Computed values

BeCu2I4 (I-42m) | r2SCAN+D4 | atomic volume 29.0 Å³/atom
LaYAuZn (P4mm) | PET-MAD-S 1.6 (machine-learned potential) | atomic volume 24.6 Å³/atom
BaAgO2 (Cmmm) | r2SCAN | atomic volume 16.7 Å³/atom
Hf5BN4 (I4/m) | PET-MAD-S 1.6 (machine-learned potential) | atomic volume 12.1 Å³/atom
Y3C (Immm) | PBEsol | atomic volume 24.6 Å³/atom
HfTi3Pd4In2Sb2 (C2) | PBEsol | atomic volume 19.6 Å³/atom
NbNiGe (Pnma) | r2SCAN | atomic volume 14.1 Å³/atom
Ti2Ta (P6/mmm) | r2SCAN | atomic volume 17.4 Å³/atom
Ni2AuCu8 (C2/m) | MACE-MPA-0 (machine-learned potential) | atomic volume 12.4 Å³/atom
NpPt (Cmcm) | LDA | atomic volume 20.7 Å³/atom
RhPt3 (Pm-3m) | PBEsol | atomic volume 14.6 Å³/atom
RbMgCrBr6 (P312) | PET-OMat-S (machine-learned potential) | atomic volume 34.6 Å³/atom
HfZrCoSi2 (I-4m2) | N12 | atomic volume 16.1 Å³/atom
FePt2 (I41/amd) | MEAM (force field) | atomic volume 14.0 Å³/atom
Mg2Zn8Se8TeS (C2) | r2SCAN | atomic volume 23.6 Å³/atom
Sn6Te3SeS4 (P1) | PET-OMat-S (machine-learned potential) | atomic volume 30.0 Å³/atom
Hf2TeSeH2I2 (Pm) | HSE06+D3 | atomic volume 21.6 Å³/atom
Ru4CuAl5 (P4/m) | SevenNet-0 (machine-learned potential) | atomic volume 13.4 Å³/atom
BaPdSe2 (Cmcm) | PET-OMat-S+D3(BJ) (machine-learned potential) | atomic volume 27.8 Å³/atom
Ti3ZrO8 (I-42m) | MACE-MPA-0 (machine-learned potential) | atomic volume 10.8 Å³/atom
Au2SnBi (Pmmn) | PBEsol | atomic volume 23.8 Å³/atom
Nb6Zn2Mg3In (I4mm) | PBEsol | atomic volume 17.5 Å³/atom
Zr3Pd3PtAs4 (Cm) | PBEsol | atomic volume 20.0 Å³/atom
ordered InAs0.4Sb0.6 (Imm2) | r2SCAN | atomic volume 32.4 Å³/atom